AsGa₄N₂Sb in Pmm2 by PET-OMAD-S (machine-learned potential) -> formation enthalpy -0.1 eV per atom
CoMoW₂ in R3̄m by r2SCAN meta-GGA -> unit-cell parameter a 2.724 Å, c 27.91 Å, density 14.51 g/cm3, mean nearest-neighbour (NN) spacing 2.691 Å
Ba₂O₉SrZr₃ in Pmm2 by rigid-ion Morse (force field) (remark: doubtful) -> G_VRH 102.4 GPa, E_Hill 258.4 GPa, Poisson's ratio (Voigt–Reuss–Hill average) 0.262, speed of sound (longitudinal, polycrystalline) 7.335 km/s, polycrystalline shear wave velocity 4.168 km/s, elastic Debye temperature θD 563.9 K
Cd₂Co in Fddd by PET-OMat-S (machine-learned potential) -> compression modulus 70 GPa